HSE06-D3(BJ)//r²SCAN+rVV10 predicts that the reaction PH2* → PH* + H* (decomposition of an adsorbed fragment; the group's H moves to a surface Ge atom that is two bonds from its site, and its P atom bonds to a surface Ge atom that is two bonds from its site) at the two atoms of one dimer (Ge-PH2 and Ge-H) on otherwise clean Si(001)-2×1, with its top layer of Ge (2.36 nm² cell) (remark: not checked against measurements; a state with two lone dangling bonds may have a lower, spin-polarized form) has a reaction energy (negative = exothermic) of 0.48 eV.

RPBE//r²SCAN+rVV10 gives the reaction P (second layer) + Ge (top layer) → P (top layer) + Ge (second layer) (direct exchange between the top two layers; the two bonded atoms swap places directly, with no adatom or vacancy to help) on clean Si(001)-2×1, with its top layer of Ge (2.36 nm² cell) (remark: not checked against measurements) a reaction energy (negative = exothermic) of -0.02 eV.

RPBE//r²SCAN+rVV10 predicts that the reaction C4H9S* → C4H9* + S* at a full inhibitor layer of butanethiol (bound by BuSH → C4H9S* + ½ H2; 5.7 per nm²) on bare Ru(0001) (1.57 nm² cell) (remark: r2SCAN+rVV10 missed its lab check on layers' densities and losses; the products may lie far above their lowest places) has an E<sub>rxn</sub>, adsorbed final state of 0.51 eV.

r²SCAN+rVV10 gives the reaction aniline → NHPh* + H* (by N-H scission, opening one of the surface's Si-O bonds) on a-SiO<sub>2</sub> surface covered with fluorine at 4.1 atoms/nm² (slab cell with a surface area of 1.45 nm²) (remark: not checked against measurements; one patch of a glass that a learned potential made; the slab has a lower form) an E(adsorbed products) − E(separated reactants) of -0.24 eV.

rev-vdW-DF2//r²SCAN+rVV10 predicts that the reaction O-H* + HfCl4 → O-HfCl3* + HCl at a full inhibitor layer of hexanethiol (bound by HexSH + OH* → C6H13S* + H2O; 4.2 per nm²), less one molecule per cell, on amorphous HfO<sub>2</sub> film surface with an areal OH density of 6.7/nm² (slab cell with a surface area of 1.19 nm²) (remark: not checked against measurements; one patch of a glass that a learned potential made) has an E(adsorbed products) − E(separated reactants) of -0.96 eV.

optB88-vdW//rev-vdW-DF2 gives the reaction Ti(N(CH3)2)2Cl* + Al(CH3)3Cl* → Ti(N(CH3)2)2(CH3)Cl* + Al(CH3)2Cl* on Al-terminated Al3Ti(110) (remark: this method puts whole depositions too far uphill; an adsorbate has partly split) a surface reaction energy ΔE, each adsorbate in its own cell of -0.10 eV.

RPBE//rev-vdW-DF2 gives SiF<sub>3</sub>_ad → SiF<sub>2</sub>_ad + F_ad on RhSi(011) (MnP-type, Si-terminated, axes b < a < c) (remark: not checked against measurements) a surface reaction energy ΔE, each adsorbate in its own cell of -0.42 eV.

optB88-vdW//rev-vdW-DF2 gives the reaction Ta(N(CH3)2)2* → Ta(CH3NCH2)(N(CH3)2)* + H* on N-terminated ε-TaN(10-11) (remark: this method puts whole depositions too far uphill) a surface reaction energy ΔE, each adsorbate in its own cell of -0.97 eV.

r²SCAN+rVV10//rev-vdW-DF2 predicts that the decomposition of surface-bound SiHCl<sub>3</sub> to surface-bound SiHCl<sub>2</sub> and chlorine adatom on Mo(110) (remark: not checked against measurements) has a surface reaction energy ΔE, each adsorbate in its own cell of -3.00 eV.

RPBE//rev-vdW-DF2 gives the dissociation of adsorbed NH<sub>3</sub> into adsorbed NH<sub>2</sub> and H on Ni/Si-terminated NiSi(010) (b < a < c setting) (remark: not checked against measurements) a surface reaction energy ΔE, each adsorbate in its own cell of -0.22 eV.

rev-vdW-DF2//r²SCAN+rVV10 predicts that the reaction Zr(NMe2)4 → Zr(NMe2)3* + NMe2* (Zr(NMe2)4 = tetrakis(dimethylamido)zirconium) on bare TiN(100) (1.16 nm² cell) (remark: not checked against measurements) has an E(adsorbed products) − E(separated reactants) of -2.04 eV.

HSE06-D3(BJ)//r²SCAN+rVV10 with a ωB97M-V cluster correction predicts that the reaction H(g) + H* → H2(g) (abstraction by a radical) at a surface Si atom that is rebonded to a step on H-covered Si(001)-2×1 with rebonded SB steps (4.73 nm² cell) (remark: not checked against measurements) has an energy of the separated products relative to the separated reactants of -1.05 eV, a ΔE<sub>rxn</sub> from the separated reactants to the adsorbed products, prior to desorption of -1.07 eV and a desorption energy of the gaseous product of 0.03 eV.

RPBE//rev-vdW-DF2 gives loss of one H atom from adsorbed CHCC to the surface, forming CCC* and H*, on Al-terminated Al<sub>3</sub>Ta(110) (remark: not checked against measurements) a surface reaction energy ΔE, each adsorbate in its own cell of 0.57 eV.

rev-vdW-DF2 predicts that the reaction cyclo[CCH(O)CH2CH2CCHCH2CH2]* + O* → cyclo[CCH(O)CH2CH2CCHCH2CH]* + OH* on Ir(111) (remark: not checked against measurements) has a surface reaction energy ΔE, each adsorbate in its own cell of -0.36 eV.

RPBE//r²SCAN+rVV10 gives the reaction Cl* + H* → HCl(g) (recombinative desorption) at neighbouring atoms of two dimers in one row (Si-Cl and Si-H) on otherwise H-covered Si(001)-2×1, with one P atom in the nearest like top site that isn't bonded to the site (no H on P, 2.36 nm² cell) (remark: not checked against measurements) an energy change of reaction, final state = separated products of 2.73 eV, a ΔE<sub>rxn</sub> (adsorbed products, before desorption) of 2.83 eV and a desorption energy of the gaseous product of -0.10 eV.

r²SCAN+rVV10 gives the reaction O-H* + MoCl5 → O-MoCl4* + HCl at a full inhibitor layer of 3-hexyne (bound by hexyne + H* → C6H11*; 2.7 per nm²), less one molecule per cell, on amorphous TiO<sub>2</sub> film surface with an areal OH density of 4.1/nm² (slab cell with a surface area of 1.46 nm²) (remark: not checked against measurements; one patch of a glass that a learned potential made) an E(adsorbed products) − E(separated reactants) of -0.87 eV.